formula  space group  method  result
Rb2TeF6  No. 87  r2SCAN meta-GGA  electron effective mass 2.70 electron masses
InSn2Bi  No. 139  r2SCAN+rVV10  states at the Fermi level 0.59 per eV per atom
SrCu2Bi2  No. 11  r2SCAN+rVV10  mean Bader basin volume (Sr) 20.4 Å³; mean Bader basin volume (Cu) 17.8 Å³; mean Bader basin volume (Bi) 32.1 Å³
Ca8Ag2Sn  No. 12  r2SCAN meta-GGA  absorption of a small sphere in water (400 to 700 nm) 39 μm²/μm³; absorption of a small sphere in water (700 to 1350 nm) 6.2 μm²/μm³
Ti4ZnC2S  No. 187  r2SCAN meta-GGA  electrons per atom (filled shells, Ti 3d) 2.9; band centre from the Fermi level (filled shells, Ti 3d) -2.51 eV; electrons per atom (filled shells, Zn 3d) 10; band centre from the Fermi level (filled shells, Zn 3d) -6.75 eV; electrons per atom (filled shells, C 2p) 3.4; band centre from the Fermi level (filled shells, C 2p) -3.44 eV
NaLiGa2Si4O12  No. 5  r2SCAN meta-GGA  electron effective mass 0.45 electron masses
Ca4Pt2Ag  No. 166  r2SCAN meta-GGA  states at Fermi level with spin-orbit coupling 0.39 per eV per atom
CeAg3I8  No. 166  r2SCAN+rVV10  volume 35.5 Å³ per atom
Y2Pd9Sb3  No. 15  r2SCAN meta-GGA  mean Bader basin volume (Y) 15.2 Å³; mean Bader basin volume (Pd) 18.7 Å³; mean Bader basin volume (Sb) 18.8 Å³
Fe7O8  No. 2  r2SCAN+U  elastic constant (C11) 270 GPa; elastic constant (C12) 114 GPa; elastic constant (C13) 110 GPa; elastic constant (C22) 248 GPa; elastic constant (C23) 107 GPa; elastic constant (C33) 233 GPa
Sc3Pd2Ge4  C2/m  r2SCAN meta-GGA  permittivity at 633 nm (ε1) 6.3; permittivity at 633 nm (ε2) 21
Bi4Te5Se  C2/m  r2SCAN+rVV10  states at the Fermi level 0.037 per eV per atom